First-principles data

- MgCu2Zn4 (0001) surface (R-3m, rhombohedral), 12.4 Å film: LDA vacuum work function 4.2 eV
- BaIrGe (100) surface (P4/nmm, tetragonal), 8.4 Å film: r2SCAN vacuum work function 2.7 eV
- Ag6Al (101) surface (I4/mmm, tetragonal), 8.7 Å film: r2SCAN vacuum work function 4.1 eV
- GdPt2In (10-10) surface (P6_3/mmc, hexagonal), 7.9 Å film: PBEsol vacuum work function 3.9 eV
- BaAuNiSn2 (100) surface (P4/nmm, tetragonal), 9.4 Å film: SCAN+rVV10 vacuum work function 3.7 eV
- ZnIn2S4 (zinc indium sulfide) (P6_3mc, hexagonal), 2D sheet, 1 layer: LDA (remark: doubtful) vacuum work function 6.8 eV
- MoCo2, slab cut parallel to the (001) plane, about 8 Å thick ({0001} on the underlying hexagonal axes), with Ni for the outermost Co: PBEsol vacuum work function 4.9 eV
- Ru3Ir2Ni (11-20) surface (P3m1, trigonal), 8.1 Å film: SOGGA vacuum work function 4.6 eV
- GdFe2B2 (I4/mmm), (101) surface, 10.0 Å film: PBEsol vacuum work function 4.9 eV
- Ti2WB2 (100) surface (P4/mbm, tetragonal), 6.0 Å film: LDA vacuum work function 4.1 eV
- Pd8SbSe2 (100) surface (C2/m, monoclinic), 20.9 Å film: r2SCAN+SOC vacuum work function 4.8 eV
- CoNiSi (110) surface (Pnma, orthorhombic), 8.8 Å film: r2SCAN vacuum work function 4.7 eV
- Ti4MoN4 (001) surface (I4/m, tetragonal), 8.4 Å film: PBEsol vacuum work function 3.2 eV
- TlCu3Se2, slab cut parallel to the (100) plane, about 14 Å thick, with Te for the outermost Se: HSE12s (remark: doubtful: this k-mesh is coarse for a metal) vacuum work function 3.9 eV
- ZrPd2In (Fm-3m), (110) surface, 4.6 Å film: MS-PBEl vacuum work function 4.0 eV
- Ti2WRh (110) surface (P4/mmm, tetragonal), 4.4 Å film: LDA vacuum work function 3.8 eV
- SnTe (tin telluride) (P6_3/mmc, hexagonal), (10-10) slab, 11.2 Å film: r2SCAN (remark: doubtful: this method may have relaxed the cell to another structure than the given one) vacuum work function 4.4 eV; vs experimental value: SnTe (cubic, Fm-3m): work function = 5.4 eV (298 K)
- Zr2TiRuN4 (100) surface (P2_1/m, monoclinic), 10.2 Å film: PBEsol vacuum work function 4.1 eV
- YScAs (100) surface (P4/nmm, tetragonal), 6.1 Å film: r2SCAN vacuum work function 3.4 eV
- KBiTe2 (10-10) surface (R-3m, rhombohedral), 7.8 Å film: PBEsol vacuum work function 4.1 eV
- Hf4Rh3Zn (100) surface (I4/mmm, tetragonal), 9.2 Å film: r2SCAN+SOC vacuum work function 4.1 eV
- Hf3C2N (P-3m1), (10-10) surface, 8.4 Å film: PBEsol vacuum work function 4.4 eV
- RhCuSe4 (100) surface (P2/m, monoclinic), 9.6 Å film: r2SCAN+SOC vacuum work function 5.9 eV
- Pd2Au3Sn2 (010) surface (C2/m, monoclinic), 8.7 Å film: v2-sregTM vacuum work function 4.6 eV
- LaRu2B2 (010) surface (Fddd, orthorhombic), 6.8 Å film: HSE06 vacuum work function 3.9 eV
- NbSn2 (001) surface (I4/mmm, tetragonal), 9.3 Å film: PBEsol vacuum work function 3.9 eV
- Ag3Zn3Al (0001) surface (P6_3/m, hexagonal), 6.7 Å film: HSE06 vacuum work function 4.6 eV
- Ti2NbGe2 (P4/mbm), (100) surface, 6.8 Å film: r2SCAN vacuum work function 4.1 eV
- Hf2Ti3Ge4 (010) surface (P2_1/c, monoclinic), 13.7 Å film: r2SCAN+SOC vacuum work function 3.4 eV
- Nb2CSe2 (R-3m, rhombohedral), 2D sheet, 2 layers: MGGAC (remark: doubtful: the differences between the cells may be largely numerical noise or rounding) vacuum work function 5.5 eV
- Y6C2NTe3, (010) film, about 11 Å thick ({11-20} on the underlying hexagonal axes), with S for the outermost Te: r2SCAN vacuum work function 2.9 eV
- Y2Al (001) surface (Pnma, orthorhombic), 9.4 Å film: PBEsol vacuum work function 3.5 eV